First-principles data

* orthorhombic Ta5B6(010)/Co2Si-type Ni2Ge(100) interface: r2SCAN+rVV10 shortest distance across 2.01 Å
* cubic YSb(100)/rhombohedral NiBr2(0001) interface: r2SCAN+rVV10 shortest distance across 3.84 Å, interface dipole -0.83 eV
* Al(111) on PdSi(011) (MnP structure): r2SCAN+rVV10 (remark: this method failed its lab check) work of separation 1.96 J/m², work of adhesion (at most twice the metal's surface energy) 1.96 J/m²
* trigonal PtSe2(0001)/TiSi2(010) (Fddd) interface: r2SCAN+rVV10 work of separation 0.74 J/m², shortest distance across 2.48 Å, contact potential 0.57 eV
* Ga_In substitutional defect at the interface between TiN(001) and InP(001), 1.43×10¹⁴ atoms/cm²: r²SCAN (remark: the Fermi level reaches a band edge; an idealized interface; this method failed its lab check on Si and Ge) electron barrier 0.05 eV, hole barrier 0.98 eV
* monolayer α-In2Se3 (tetrahedral In down) on NbC(100): r2SCAN+rVV10 unrelaxed work of separation 0.494 J/m², spacing 3.12 Å, work function of the contact 3.650 eV, change of vacuum level on adding the sheet 1.685 eV
* chalcopyrite AgGaTe2(110) grown on monoclinic SrBi2O4(100): r2SCAN+rVV10 with HSE06 band edges valence offset (film less substrate) 2.22 eV, conduction offset (film less substrate) -0.26 eV
* GeI2 on HfSe3: r2SCAN+rVV10 with HSE06 band edges (remark: this method failed a lab check: barrier for holes) hole barrier from the lower sheet into the upper 0.568 eV